Calculated properties

Crystal & Space group & Case & Functional & Remark & Result \\
\hline
reaction SiCl(NH$_2$)$_2$(g) + e⁻ → SiCl(NH$_2$)⁺(g) + NH$_2$⁻(g) + e⁻ & - & - & PBE0-D3(BJ)//ωB97X-D3(BJ) & not checked against measurements & thermochemical threshold at 0 K 10.88 eV \\
half-monolayer (2×1) phase of O in triply coordinated sites on Mo(110) & - & C atom (bonded to 3 H and N; one of 8 alike) of intact adsorbed Zr(NMe2)4, at a coverage of 0.89/nm² & RPBE ΔSCF on r²SCAN+rVV10 geometries & not checked against measurements; partly dissociated, with a bond stretched by over 18% & shift in carbon 1s binding energy from that of carbon bonded to 3 H and N in gaseous tetrakis(dimethylamino)zirconium, after addition of the adsorbate-free surface's work function -0.73 eV \\
Ir(CH$_2$CHCH$_2$) adsorbed on the Al/Ir-terminated IrAl(110) surface & - & - & rev-vdW-DF2 & - & net atoms-in-molecules (AIM) charge of the adsorbate -0.75 e; Δφ on adsorption at 1.02 nm² per adsorbate -0.66 eV; highest adsorbate normal-mode frequency (harmonic approximation) 3106 1/cm \\
amorphous In-Ga-O with In:Ga = 1:5 & - & O atom (neighbours Ga at 1.89 Å (which has 4 O), Ga at 1.96 Å (5 O), Ga at 2.07 Å (5 O); 2.37 Å from the defect) at an O vacancy (charge +1; the missing O was bonded to 3 Ga; nearest metals Ga at 1.5 Å, Ga at 1.9 Å, Ga at 2.1 Å, Ga at 3.2 Å and Ga at 3.5 Å) & HSE06 on r²SCAN geometries & not checked against measurements; a learned potential made the glass; this form is never the stable one in HSE06 & A$_{iso}$(¹⁷O) -63.7 MHz; ¹⁷O hyperfine tensor eigenvalue closest to zero -47.7 MHz; ¹⁷O hyperfine tensor eigenvalue of second-largest magnitude -48.0 MHz; oxygen-17 principal hyperfine parameter A of largest magnitude -95.2 MHz \\
amorphous InGaZnO4 (cooled at 270 K/ps) & - & In atom (neighbours O at 2.07, 2.10, 2.15 and 2.29 Å; nearest metal Zn at 3.16 Å; 2.15 Å from the defect) with the most spin in its sphere at an O vacancy (charge +1; the missing O was bonded to 2 In and 1 Zn; nearest metals Zn at 1.9 Å, In at 2.2 Å, In at 2.5 Å, Zn at 2.8 Å and Zn at 3.1 Å) & DFT-r2SCAN & a learned potential made the glass; this form is never the stable one in HSE06 & local s spin magnetization inside the PAW sphere 0.097 electrons; n$_p$↑ − n$_p$↓ within the atomic PAW sphere 0.066 electrons; d spin density integrated over the atom's PAW sphere 0.006 electrons \\
hybrid organosilica glass (SiCOH) with CH$_2$ substituted for one in four bridging oxygens (simulation cell Si$_{32}$C$_{16}$O$_{48}$H$_{32}$) & - & one HCl molecule & transition-state theory on rev-vdW-DF2 on r²SCAN+rVV10 geometries & not checked against measurements; the glass is a bond-switching model; uncertain by an order of magnitude or more; a real film may be far more permeable; in some cells the top is approximate, as no saddle converged, or what the saddle joins is unconfirmed, or the barrier is only a lower bound for its path, or a lower path may be missing & base-10 logarithm of the dilute-gas permeability P in mol/(m s Pa) at 200 °C, median across 5 cells -24.0; base-10 logarithm of the dilute-gas permeability P in mol/(m s Pa) at 400 °C, median across 5 cells -21.3 \\
gas-phase dissociative electron attachment e⁻ + SH(NEt2) → S(NEt2)⁻ + H & - & - & r²SCAN-D4//ωB97X-D3(BJ) & not checked against measurements & thermochemical threshold at 0 K 1.61 eV \\
an isolated pair of neutral Ar and Zn atoms & - & lowest electronic state found, spin-unrestricted & scalar-relativistic r²SCAN & - & spin-squared expectation value ⟨S²⟩ at 1.8 Å 0.00; spin-squared expectation value ⟨S²⟩ at 2 Å 0.00; spin-squared expectation value ⟨S²⟩ at 2.2 Å 0.00; spin-squared expectation value ⟨S²⟩ at 2.4 Å 0.00; spin-squared expectation value ⟨S²⟩ at 2.6 Å 0.00; spin-squared expectation value ⟨S²⟩ at 2.8 Å 0.00 \\
the reaction Pt(CH2CHCH2)* + H* → Pt* + CH3CHCH2* on Si-terminated PtSi(011) (axes b < a < c) & - & - & r²SCAN+rVV10//rev-vdW-DF2 & the same calculation in rev-vdW-DF2 missed its lab check; the saddle is mainly another motion than the bond's breaking & E$_a$ relative to separately adsorbed reactants 1.71 eV \\
amorphous Ga-Zn-O with Ga:Zn = 1:1 & - & Zn atom (neighbours O at 1.95, 2.00 and 2.21 Å; H at 1.58 Å; nearest metal Ga at 3.11 Å; 1.58 Å from the defect) at interstitial H (charge -1; as H on metal; nearest metals Zn at 1.6 Å, Ga at 2.2 Å, Ga at 2.4 Å, Ga at 2.9 Å and Ga at 3.0 Å) & HSE06 ΔSCF on r²SCAN geometries & not checked against measurements; a learned potential made the glass; usually not the lowest form at this charge; without the cell's charged background, about 0.2 eV higher per unit of positive charge & Zn 2p XPS binding energy shift vs. the mean over Zn atoms in the defect-free film 0.13 eV \\
bare NiAl (110) substrate & - & Cl atom (bonded to In, and to Al of the surface; one of 2 alike) of intact adsorbed InCl3, at a coverage of 1.08/nm² & RPBE ΔSCF on r²SCAN+rVV10 geometries & its lab check passed, but had no case like this & Cl 2p3/2 XPS peak position on a Fermi-referenced binding-energy scale calibrated with one measured line 198.32 eV \\
single Ir adatom on clean TaC(100) & - & - & r²SCAN+rVV10 & - & shortest interatomic distance to C at the equilibrium adsorption site (lowest in energy) 1.88 Å; adatom height at the lowest-energy site, relative to the outermost atom of the clean surface 1.67 Å; Bader charge at the most stable site -0.64 e; absolute value of the Hirshfeld-projected spin moment on the adatom, most stable site 0.00 Bohr magnetons \\
unimolecular decomposition of isolated Hf(NH$_2$)⁺ to NH$_2$ and Hf⁺ & - & - & ωB97M-V//ωB97X-D3(BJ) & not checked against measurements; spin-contaminated; an atom's spin-orbit lowering may be too small & fragmentation energy at 0 K 4.61 eV \\
decomposition of surface-bound CH$_3$NC(CH$_3$)NCH$_2$O to surface-bound CH$_3$NC(CH$_3$)NCHO and hydrogen adatom on Cu(111) & - & - & harmonic transition-state theory on optB88-vdW//rev-vdW-DF2 & the same calculation in rev-vdW-DF2 missed its lab check on barriers & log10(k$_1$/s⁻¹), forward step, T = 200 °C 5.6; log10(k$_1$/s⁻¹), forward step, T = 300 °C 7.0; log10(k$_1$/s⁻¹), forward step, T = 400 °C 7.9; base-10 logarithm of the per-site reverse rate constant in s⁻¹ at 300 °C and unit coverages 2.9 \\
gaseous [Cu(iPr-amd)]2 & - & name: (N,N'-diisopropylacetamidinato)copper dimer & ωB97X-D3(BJ) & - & zero-point energy 13.463 eV \\
intermetallic BaRu$_3$Sn$_6$ & Cmcm & geometry optimized at the r²SCAN level, axis convention c < a < b & r²SCAN + Boltzmann transport with a constant mean free path & this method missed its lab check; so anisotropic that a polycrystal's value can lie far from the mean & Hall carrier concentration n$_H$ at 295 K (from the magnitude of the mean R$_H$) 0.904 ×10²² cm⁻³; carrier Hall mobility normalised to a mean free path of 1 nm at 295 K 1.90 cm2/V·s \\